DFT results

1. monoclinic NbTi₃O₈ [C2/m], ε_biax = -3% in the (001) plane, all other strains zero: DFT-PBEsol mean NN distance 1.934 Å, minimum first-shell coordination distance d_min of Ti 1.924 Å, largest Ti–ligand distance in the first coordination shell 1.953 Å